RPBE on rescaled r²SCAN geometries run on Ti3SiC2 in P63/mmc, O trapped at a vacancy of C, O next to 6 Ti (remark: not checked against measurements; the lowest interstitial has a host atom off its site, which may take a high barrier to reach) finished: binding energy Eb between the vacancy and the O interstitial (zero-point vibrations omitted, positive if binding is favourable) = 3.07 eV, energy released when the vacancy captures an interstitial O atom (positive if exothermic, with r²SCAN zero-point correction) = 3.07 eV